Simulation summary

rhombohedral ScSbCo2O6 in R3, rhombohedral / HSE (remark: not the ground state) / computed band gap 3.75 eV
trigonal MgHgZnS3 in P3m1, trigonal / GGA-PBEsol / mean electron effective mass 0.12 electron masses
trigonal HfTi2S2Se4 in P3m1, trigonal, on the lattice of HfSn2S2Se4 / r²SCAN+rVV10 / mean distance to the nearest neighbour 2.578 Å / mean distance from the Ti site to its 6 nearest neighbours 2.579 Å
monoclinic KRbAuBr3Cl in Pm, monoclinic / SOGGA11 / volume 46.8 Å³ per atom
tetragonal RhPdZnAl in P4mm, tetragonal, +3% uniaxial strain along [110], other dimensions held / r²SCAN (remark: without LO-TO splitting) / highest zone-center phonon frequency 317 cm⁻¹
ScGa5N6 in P-4m2 / PET-OMat-S (machine-learned potential) / shear modulus (Hill average) 81.29 GPa / Young's modulus (Hill average) 208.3 GPa / elastic constant C11 311.0 GPa / elastic constant C12 44.38 GPa / elastic constant C13 118.7 GPa / elastic constant C33 240.7 GPa
SrHg2Ga2 in I4/mmm / r²SCAN (remark: without LO-TO splitting) / highest zone-center phonon frequency 138 cm⁻¹
rhombohedral Ti2Se3 in R-3c, rhombohedral, +0.5% biaxial strain in the (0001) plane / r²SCAN / volume 20.9 Å³ per atom